- Ru(chd)(CO)3* → Ru(cyclo[CH2CHCHCHCHCH])(CO)3* + H* (chd = 1,3-cyclohexadiene) on Ru(10-15) with a preadsorbed NH layer of 5.9 per nm², 1.69 nm² cell, chd: 1,3-cyclohexadiene: harmonic transition-state theory on RPBE//rev-vdW-DF2 (remark: the layer rearranges into a higher form than its reference, and a lower one may exist; the search may have missed a lower arrangement of the layer; DFT didn't follow the whole path; may be too fast, as any rise to the separated fragments isn't counted) log10(sr) at 300 °C, with sr the reactive sticking coefficient without blocking by the layer -16.0